DFT results

Compound	Symmetry	Functional	Result
Cl2Na5PS4	Amm2	DFT-r2SCAN	⟨V_Bader⟩(Na) 10.0 Å³; ⟨V_Bader⟩(P) 10.5 Å³; ⟨V_Bader⟩(S) 36.5 Å³; ⟨V_Bader⟩(Cl) 36.9 Å³
CrFe2Ir	I-4m2	DFT-r2SCAN	⟨V_Bader⟩(Cr) 10.2 Å³; ⟨V_Bader⟩(Fe) 11.2 Å³; ⟨V_Bader⟩(Ir) 19.3 Å³
SrRh2Sb	R-3m	DFT-r2SCAN	⟨V_Bader⟩(Sr) 20.1 Å³; ⟨V_Bader⟩(Rh) 23.2 Å³; ⟨V_Bader⟩(Sb) 26.1 Å³
BiCa5P2	I4/mcm	r2SCAN+rVV10	⟨V_Bader⟩(Ca) 15.8 Å³; ⟨V_Bader⟩(Bi) 58.0 Å³; ⟨V_Bader⟩(P) 36.3 Å³